DFT results

Crystal & Case & Theory & Remark & Relative reduction in κ$_{ph}$ (300 K) [%] & Defect contribution to the thermal resistivity at 300 K [m K/kW] \\
\hline
3C-SiC & magnesium dopant on a carbon site, defect charge +1, 1 unpaired spin, Mg shifted off its lattice site, akin to an interstitial-vacancy complex, no phonon scattering by electrons or holes, 1E20 defects/cc & HSE06 (partly with r2SCAN force constants) + T-matrix and Boltzmann transport & the same calculation in r2SCAN missed its lab check on dopants that give free carriers; the defect's scattering is probably a little low; leaves out scattering by the defect's spin or reorientation; may not be converged in the phonon mesh; rough, as its electronic state depends on the k-points & 71 & 4.5 \\